SnSSe [C2/m, No. 12] / PBE+D3(BJ) / density: 5.280 g/cm³ / mean distance to the nearest neighbour: 2.629 Å / lattice constant a: 13.48 Å / lattice constant b: 3.758 Å / lattice constant c: 6.492 Å / β of the conventional cell: 118.5 °
Ru5Pt3Ni2 [P2/m, No. 10] / DFT-r2SCAN / density of states within about 0.2 eV of the Fermi level: 1.263 states/eV per atom
SOD-magnesium oxide / DFT-r2SCAN / calculated smallest direct gap: 3.395 eV; vs observed: MgO (Fm-3m): band gap = 7.8 eV (direct)
Na3ClI2 [P-3m1, No. 164], under biaxial strain of -1.5% in the (0001) plane / DFT-PBE / static dielectric constant: 7.7
AuBr [P42/ncm], +1.6% biaxial strain in the (001) plane / DFT (LDA) / calculated smallest direct gap: 1.429 eV
GaAl3S6 [R-3] / SevenNet-l3i5 (machine-learned potential) (remark: without LO-TO splitting) / highest zone-center phonon: 418 cm⁻¹
HfZrCN [Pm, No. 6], ε = +2% along [010], all other strain components zero / PET-OMat-S (machine-learned potential) / energy relative to the unstrained cell: 6.633 meV/atom / uniaxial stress, positive in tension: 8.445 GPa
HfWTe2Se2, sheet / DFT-PBE / density of states within about 0.2 eV of the Fermi level: 0.586 states/eV per atom